DFT results

We ran vdW-DF3-opt2 on Zr4PSBr4 in P-3m1, No. 164 and found that its volume is 23.0 Å³ per atom.